Simulation summary

| Formula | System | Theory | Remark | Quadrupole coupling C_Q of ⁷¹Ga [MHz] |
|---|---|---|---|---|
| InGaZnO4 in the amorphous phase | Ga atom (bonded to 4 O; 3.85 Å from the defect) at interstitial H (charge +1; as a hydroxyl; nearest metals Zn at 2.3 Å, Ga at 2.5 Å, Zn at 2.6 Å, Ga at 2.7 Å and Zn at 3.4 Å) | HSE06 on r²SCAN geometries | such values missed their lab check; a learned potential made the glass | -29.0 |